First-principles data

Q: What does r2SCAN meta-GGA give for DyRhGe2 (space group Immm)?
A: The states at the Fermi level is 0.25 per eV per atom.

Task: estimate the r2SCAN meta-GGA result for Ti3MnRh2Al3 (space group P-62m).
Answer: states at the Fermi level 0.46 per eV per atom